Simulation summary

DFT-r2SCAN gives tetragonal AgAl3La4 (P4/mmm, No. 123) an electrons per atom (filled shells, La 5d) of 2.3, a band centre from the Fermi level (filled shells, La 5d) of -1.71 eV, an electrons per atom (filled shells, La 4f) of 0.1, a band centre from the Fermi level (filled shells, La 4f) of -1.02 eV, an electrons per atom (filled shells, Ag 4d) of 9.8 and a band centre from the Fermi level (filled shells, Ag 4d) of -4.92 eV. r2SCAN+rVV10 gives rhombohedral As2Cs3Cu3 (R-3m, No. 166) a hole mass (in the ab plane) of 1.4 m_e and a hole mass (along c) of 1.1 m_e.